DFT results

| Compound | Space group | Method | Result |
|---|---|---|---|
| CaVP2O7 | P-1 | r²SCAN+U | volume dependence of the magnetic moment, ∂ln m/∂ln V 0.05; bulk modulus B 76.3 GPa |
| Eu3AsSe2 | Immm | r²SCAN+rVV10 | first-neighbor distance r(Eu–As) 2.99 Å; first-neighbor distance r(Eu–Se) 3.03 Å |
| BaSr$_3$Mg intermetallic | C2/m | r²SCAN | intraband plasma frequency 1.87 eV; Fermi velocity v$_F$ (rms) 2.71 ×10⁵ m/s; electrical resistivity times electron MFP 41.2 ×10⁻¹⁶ Ω m²; minimum plasma energy ħω_p 1.50 eV; largest principal plasma frequency 2.11 eV; ρλ product along the best axis 33.6 ×10⁻¹⁶ Ω m² |
| BaCaIrGa intermetallic | R3m | r²SCAN+rVV10 | average volume per atom 32.0 A^3/atom |
| Y$_2$Cu$_3$GaAl$_4$ intermetallic | P-4m2 | r²SCAN | bulk modulus K 97 GPa |
| Cs$_2$Mg(H$_2$P$_2$O$_7$)$_2$·2H$_2$O | P-1 | r²SCAN shifted to the HSE06 gap | optical absorption edge at 1 μm⁻¹ (direct transitions only) 8.19 eV; calculated absorption threshold measured from the band-gap energy 0.89 eV; optical absorption edge at 10 μm⁻¹ (direct transitions only) 9.17 eV; α$_{dir}$(589 nm) 0.00 per μm; limiting efficiency of a 0.5-micrometre-thick solar cell based on the direct absorption spectrum 0.0 % |
| V$_2$MoRh$_9$ intermetallic | R3m | r²SCAN | V$_{zz}$ at the Mo nucleus -2.12 ×10²¹ V/m²; EFG asymmetry parameter η at the Mo site 0.00; magnitude of e²qQ/h at the Mo site 1.13 MHz; max. NQR freq. (Mo) 0.338 MHz |
| tavorite-type LiMn(PO$_4$)F | - | r²SCAN+U | valence-band separation E$_{v1}$ − E$_{v2}$ within the VBM spin channel 0.39 eV |